First-principles data

[r²SCAN+U] Na2Ti3Cl8 (C2/m): magnetic moment = 0.2 μB per atom
[DFT-r2SCAN] KBaZnF6 (P312): magnetic moment = 0.1 μB per atom
[DFT-r2SCAN] CrNi14Cu (P4/mmm): magnetic moment = 0.4 μB per atom
[r²SCAN+rVV10] K2MnU2Se6 (C2/m): magnetic moment = 0.8 μB per atom